According to Stillinger-Weber (force field), S2SeTe2Zn5 (space group Cm) has a volume of 23.9 Å³ per atom.
According to PET-OMAD-S (machine-learned potential), Mo_Sc in SbSc2Te (space group R-3m) (1 of 14 replaced) has a substitution energy of 3.97 eV.
According to PBEsol, K4Li3AgTi2S8 (space group P1) has a volume of 23.6 Å³ per atom.
At the rev-vdW-DF2 level, neutral V_Te (6-fold site) in NbTe5 (space group Cmcm) (cell size N_atoms = 36) shows a density of states within about 0.4 eV of the Fermi level of 0.424 states/eV per atom.
According to rMS-RPBEl, the Hg2I4Rb2Sn(101) surface (space group I4/mmm) (d_slab = 18.8 Å) (remark: doubtful: it includes the strain energy of another functional's geometry) has a surface energy of 0.01 J/m².
According to HSE06, Bi_Hg in stannite-type Cu2HgSiTe4 (1 of 5 replaced) has a computed gap between filled and empty levels of 0.563 eV, a net spin moment of the cell of 1 μB and a largest spin moment on one atom of 0.281 μB.
At the PET-OMAD-S+D3(BJ) (machine-learned potential) level, the (010) surface of CsK4H5 (space group C2/m) (8.1 Å film) shows a surface energy of 0.43 J/m².
According to HSE03, BCIn2Ni2Rh4 (space group I4/mmm) has a transverse speed of sound in a polycrystal of 2.455 km/s and an elastic Debye temperature of 351.3 K.
According to r2SCAN, the (001) surface of Ba4PtP (space group C2/c) (6.3 Å film) has a density of states within about 0.2 eV of the Fermi level of 0.805 states/eV per atom.
At the optPBE-vdW level, MoRu12W3 (space group Pmm2) shows a density of states within about 0.4 eV of the Fermi level of 1.012 states/eV per atom.
At the PBEsol level, Cd_In (site 2 of 2) in Cl6In2KY (space group R3) (1 of 6 replaced) shows a net spin moment of the cell of 1 μB and a largest spin moment on one atom of 0.423 μB.
At the MS-B86bl level, neutral V_Ag in AgAu5 (space group P4/mmm) (24-atom cell, Ag-rich growth conditions) (remark: doubtful: it includes the strain energy of another functional's geometry) shows a formation energy of 1.02 eV.